## Au3 In2 Pd3 (space group Pmmm, no. 47), uniaxial strain ∥ [001]: -1.5%
PBEsol+DMFT results
largest lasting magnetic moment of any d shell in the paramagnetic regime: 0.016 Bohr magnetons
maximum equal-time d-shell moment: 0.667 Bohr magnetons
mass enhancement factor: 1.016

## S1 Te7 V2 W2 (space group P3m1, no. 156), biaxially strained by +1% in the (0001) plane
PBEsol+DMFT results
largest lasting magnetic moment of any d shell in the paramagnetic regime: 0.798 Bohr magnetons
maximum equal-time d-shell moment: 2.025 Bohr magnetons
mass enhancement factor: 1.783

## Heusler MnCo$_{2}$Ge
PBEsol+DMFT results
largest lasting magnetic moment of any d shell in the paramagnetic regime: 3.368 Bohr magnetons
maximum equal-time d-shell moment: 3.555 Bohr magnetons

## Co3 Ge2 (space group P4/mmm, no. 123)
PBEsol+DMFT results
largest lasting magnetic moment of any d shell in the paramagnetic regime: 1.665 Bohr magnetons
maximum equal-time d-shell moment: 1.886 Bohr magnetons

## Au5Ni4 (space group C2/m)
PBEsol+DMFT results
largest lasting magnetic moment of any d shell in the paramagnetic regime: 0.432 Bohr magnetons
maximum equal-time d-shell moment: 1.014 Bohr magnetons
mass enhancement factor: 2.741

## WPt2Ni2 (space group C2/m)
PBEsol+DMFT results
largest lasting magnetic moment of any d shell in the paramagnetic regime: 0.101 Bohr magnetons
maximum equal-time d-shell moment: 1.035 Bohr magnetons
mass enhancement factor: 1.244

## Re2 V2 W1 (space group R$\bar{3}$m, no. 166)
PBEsol+DMFT results
largest lasting magnetic moment of any d shell in the paramagnetic regime: 0.124 Bohr magnetons
maximum equal-time d-shell moment: 1.771 Bohr magnetons
mass enhancement factor: 1.106

## Ge2 Nb1 Ta1 Zr2 (space group Immm, no. 71), biaxially strained by -2.4% in the (001) plane
PBEsol+DMFT results
largest lasting magnetic moment of any d shell in the paramagnetic regime: 0.024 Bohr magnetons
maximum equal-time d-shell moment: 1.689 Bohr magnetons
mass enhancement factor: 1.024

## 3R-MoS2 (space group R3m)
PBEsol+DMFT results
largest lasting magnetic moment of any d shell in the paramagnetic regime: 0.044 Bohr magnetons
maximum equal-time d-shell moment: 1.720 Bohr magnetons

## Cu2 Ga1 Ti1 (space group Fm$\bar{3}$m, no. 225)
PBEsol+DMFT results
largest lasting magnetic moment of any d shell in the paramagnetic regime: 0.149 Bohr magnetons
maximum equal-time d-shell moment: 1.659 Bohr magnetons
mass enhancement factor: 1.163

## Mo1 S4 Se2 Sn2 (space group C2/m, no. 12)
PBEsol+DMFT results
largest lasting magnetic moment of any d shell in the paramagnetic regime: 1.357 Bohr magnetons
maximum equal-time d-shell moment: 2.157 Bohr magnetons

## Co1 Fe1 Si1 (space group Pnma, no. 62), pressure: 7.5 GPa
PBEsol+DMFT results
largest lasting magnetic moment of any d shell in the paramagnetic regime: 0.559 Bohr magnetons
maximum equal-time d-shell moment: 1.766 Bohr magnetons
mass enhancement factor: 1.607

## Fe7Pd (space group I4/mmm)
PBEsol+DMFT results
largest lasting magnetic moment of any d shell in the paramagnetic regime: 2.104 Bohr magnetons
maximum equal-time d-shell moment: 2.512 Bohr magnetons

## Ni3Se4 (space group Fd-3m)
PBEsol+DMFT results
largest lasting magnetic moment of any d shell in the paramagnetic regime: 0.121 Bohr magnetons
maximum equal-time d-shell moment: 1.091 Bohr magnetons
mass enhancement factor: 1.294

## Se3 Ti2 (space group R$\bar{3}$m, no. 166), uniaxial strain ∥ [11$\bar{2}$0]: +1%
PBEsol+DMFT results
largest lasting magnetic moment of any d shell in the paramagnetic regime: 0.265 Bohr magnetons
maximum equal-time d-shell moment: 1.583 Bohr magnetons
mass enhancement factor: 1.307

## Cu1 F1 O2 (space group C222$_{1}$, no. 20), using the AuO$_{2}$F cell parameters
PBEsol+DMFT results
largest lasting magnetic moment of any d shell in the paramagnetic regime: 0.048 Bohr magnetons
maximum equal-time d-shell moment: 0.896 Bohr magnetons